Computed values

crystal	case	method	remark	Fermi contact hyperfine parameter a of ¹¹⁵In [MHz]	¹¹⁵In dipolar hyperfine coupling T (A∥ = A_iso + 2T) [MHz]
bixbyite indium(III) oxide	Rh(In) center, charge +2, spin 1, on the In site with 6 O at a mean 2.18 Å, about Ci symmetry, nucleus: In with 6 O at 2.10 to 2.27 Å, 3.87 Å from the atom with the most spin, mean of 2 alike	PBEsol on HSE06 geometries	the isotropic part lacks core polarization	-10.8	1.26